Calculated properties

When AlAu2BaGa (I-4m2) (in the unit cell of BaMgAu2Ga) is calculated with HSE12, the near-Fermi-level density of states (DOS, window half-width ≈ 0.2 eV) is 0.395 states/eV per atom.

When AgCu2I4 (P-42m) is calculated with r²SCAN, the near-Fermi-level density of states (DOS, window half-width ≈ 0.2 eV) is 0.779 states/eV per atom.

When Cu3Ru2 (I4/mmm) is calculated with r2SCAN+D3(BJ), the near-Fermi-level density of states (DOS, window half-width ≈ 0.2 eV) is 0.937 states/eV per atom.

We ran PBEsol on CoSiY (P4/nmm) and found that its near-Fermi-level density of states (DOS, window half-width ≈ 0.2 eV) is 0.953 states/eV per atom, its DOS spin polarization near EF is 8.45 % and its largest on-site spin moment is 0.030 μB.

When AgIn3IrTi3 (P-6) is calculated with PBEsol (remark: doubtful: the average over energy may be far from the value at the Fermi level itself, and can even change the other way), the near-Fermi-level density of states (DOS, window half-width ≈ 0.2 eV) is 0.814 states/eV per atom.

We ran SCAN+rVV10 on CaGe2PtSi (I4mm) ((110) in-plane biaxial strain of -1.2%) and found that its near-Fermi-level density of states (DOS, window half-width ≈ 0.2 eV) is 0.295 states/eV per atom, its energy relative to the unstrained structure is 2.521 meV atom⁻¹ and its ⟨σ∥⟩ (tension positive) is -1.800 GPa.

We ran optB88-vdW on Cu4InSn (F-43m) and found that its near-Fermi-level density of states (DOS, window half-width ≈ 0.2 eV) is 0.241 states/eV per atom.

When SrMn2Sb2 (P-3m1) (-1% biaxial strain in the (0001) plane) is calculated with r2SCAN+SOC (remark: not the ground state), the near-Fermi-level density of states (DOS, window half-width ≈ 0.2 eV) is 0.614 states/eV per atom, the largest on-site spin moment is 4.004 μB and the largest absolute orbital contribution to an atom's magnetic moment is 0.023 μB.

When AsBiSb2Sc4 (P2/m) ((001) plane strained biaxially by -3.6%, remaining dimensions unchanged) is calculated with PBEsol, the near-Fermi-level density of states (DOS, window half-width ≈ 0.2 eV) is 0.195 states/eV per atom, the energy relative to the unstrained structure is 33.95 meV atom⁻¹ and the ⟨σ∥⟩ (tension positive) is -6.887 GPa.

We ran rMS-RPBEl on Ir3Mn (Pm-3m) and found that its near-Fermi-level density of states (DOS, window half-width ≈ 0.2 eV) is 0.959 states/eV per atom, its average electron speed at the Fermi level is 3.888 10⁵ m/s, its DOS spin polarization near EF is 59.11 % and its largest on-site spin moment is 2.817 μB.

When Mg2NbPd3 (P4/mmm) is calculated with r²SCAN, the near-Fermi-level density of states (DOS, window half-width ≈ 0.2 eV) is 0.416 states/eV per atom, the polarization-averaged intraband plasma energy is 5.179 eV, the basal-plane Drude plasma energy ħω_p is 5.109 eV, the c-axis Drude plasma frequency is 5.317 eV, the mean ρ0 × λ over crystal directions is 12.60 10⁻¹⁶ Ω m² and the resistivity–mean free path product in the basal plane is 12.42 10⁻¹⁶ Ω m².

When TaPd2 (Immm) is calculated with LAK, the near-Fermi-level density of states (DOS, window half-width ≈ 0.2 eV) is 0.547 states/eV per atom and the average electron speed at the Fermi level is 5.400 10⁵ m/s.

We ran BLYP on CoMg2Sn (P63/mmc) (under uniaxial strain of +1% in the [11-20] direction) and found that its near-Fermi-level density of states (DOS, window half-width ≈ 0.2 eV) is 0.571 states/eV per atom.

When AlLaNiZn (R3m) is calculated with HSE06, the near-Fermi-level density of states (DOS, window half-width ≈ 0.2 eV) is 0.592 states/eV per atom and the average electron speed at the Fermi level is 3.760 10⁵ m/s.

We ran PBEsol on RuCo2Si3 (P4/mmm) and found that its near-Fermi-level density of states (DOS, window half-width ≈ 0.2 eV) is 0.521 states/eV per atom, its Voigt–Reuss–Hill shear modulus is 82.34 GPa, its polycrystalline Young's modulus (Hill) is 222.7 GPa, its c11 is 360.9 GPa, its c12 is 222.2 GPa and its c13 is 163.8 GPa.

We ran HSE06 on HfMn4Zr (F-43m) (under uniaxial strain of -1% in the [110] direction) and found that its near-Fermi-level density of states (DOS, window half-width ≈ 0.2 eV) is 0.647 states/eV per atom, its DOS spin polarization near EF is -40.80 % and its largest on-site spin moment is 3.801 μB.

We ran HSE06 on NiPtSi (F-43m) and found that its near-Fermi-level density of states (DOS, window half-width ≈ 0.2 eV) is 0.376 states/eV per atom and its average electron speed at the Fermi level is 7.383 10⁵ m/s.

When RhTa2Zr2 (I4/mmm) is calculated with TM, the near-Fermi-level density of states (DOS, window half-width ≈ 0.2 eV) is 1.011 states/eV per atom.

We ran SG4 on AlAuBa2 (P3m1) and found that its near-Fermi-level density of states (DOS, window half-width ≈ 0.2 eV) is 1.129 states/eV per atom, its average electron speed at the Fermi level is 2.548 10⁵ m/s, its polarization-averaged intraband plasma energy is 2.579 eV, its basal-plane Drude plasma energy ħω_p is 2.719 eV, its c-axis Drude plasma frequency is 2.275 eV and its mean ρ0 × λ over crystal directions is 22.56 10⁻¹⁶ Ω m².

When CScZr3 (Pm-3m) is calculated with PBEsol, the near-Fermi-level density of states (DOS, window half-width ≈ 0.2 eV) is 0.976 states/eV per atom, the Voigt–Reuss–Hill shear modulus is 65.03 GPa, the polycrystalline Young's modulus (Hill) is 166.2 GPa, the c11 is 220.0 GPa, the c12 is 77.30 GPa and the c44 is 61.11 GPa.

We ran PBEsol on Ba2AlSi3 (Imm2) (on the lattice of Ca2AlSi3) and found that its near-Fermi-level density of states (DOS, window half-width ≈ 0.2 eV) is 0.470 states/eV per atom, its polarization-averaged intraband plasma energy is 3.064 eV and its mean ρ0 × λ over crystal directions is 22.28 10⁻¹⁶ Ω m².

We ran SG4 on Mo2Ti3Zn (Cmmm) and found that its near-Fermi-level density of states (DOS, window half-width ≈ 0.2 eV) is 0.921 states/eV per atom.

We ran PBEsol on AgPSr (P-6m2) (in the unit cell of SrPdP) and found that its near-Fermi-level density of states (DOS, window half-width ≈ 0.2 eV) is 0.351 states/eV per atom, its average electron speed at the Fermi level is 4.104 10⁵ m/s, its polarization-averaged intraband plasma energy is 3.063 eV, its basal-plane Drude plasma energy ħω_p is 3.420 eV, its c-axis Drude plasma frequency is 2.180 eV and its mean ρ0 × λ over crystal directions is 27.33 10⁻¹⁶ Ω m².

When A15 Ti3Ir (Pm-3n) (+2.4% biaxial strain in the (001) plane) is calculated with PBEsol, the near-Fermi-level density of states (DOS, window half-width ≈ 0.2 eV) is 1.236 states/eV per atom, the energy relative to the unstrained structure is 4.663 meV atom⁻¹ and the ⟨σ∥⟩ (tension positive) is 2.618 GPa.

When Au3In3Pd2 (P-62m) is calculated with HSE06, the near-Fermi-level density of states (DOS, window half-width ≈ 0.2 eV) is 0.173 states/eV per atom, the Voigt–Reuss–Hill shear modulus is 40.37 GPa, the polycrystalline Young's modulus (Hill) is 108.6 GPa, the c11 is 184.1 GPa, the c12 is 103.9 GPa and the c13 is 93.04 GPa.

We ran LDA on Al2Bi3Ga2P (R3m) and found that its near-Fermi-level density of states (DOS, window half-width ≈ 0.2 eV) is 0.081 states/eV per atom.

When HfSnSe4 (P2/m) (on the lattice of HfTiSe4) is calculated with r2SCAN+D3(BJ), the near-Fermi-level density of states (DOS, window half-width ≈ 0.2 eV) is 0.137 states/eV per atom.

When BaLa2O3 (P-3m1) is calculated with r²SCAN, the near-Fermi-level density of states (DOS, window half-width ≈ 0.2 eV) is 0.366 states/eV per atom.

We ran HSE06 on AlHf2 (I4/mcm) (in the unit cell of Hf2Si) and found that its near-Fermi-level density of states (DOS, window half-width ≈ 0.2 eV) is 0.662 states/eV per atom.

When Ca2CdNSn (P4/mmm) is calculated with AM05, the near-Fermi-level density of states (DOS, window half-width ≈ 0.2 eV) is 0.552 states/eV per atom.

We ran PBEsol on In4GaSb5 (R3m) and found that its near-Fermi-level density of states (DOS, window half-width ≈ 0.2 eV) is 0.045 states/eV per atom, its Voigt–Reuss–Hill shear modulus is 21.63 GPa, its polycrystalline Young's modulus (Hill) is 55.78 GPa, its c11 is 76.09 GPa, its c12 is 29.77 GPa and its c13 is 25.42 GPa.

We ran MS1 on full-Heusler LiPd2Si and found that its near-Fermi-level density of states (DOS, window half-width ≈ 0.2 eV) is 0.415 states/eV per atom and its average electron speed at the Fermi level is 7.648 10⁵ m/s.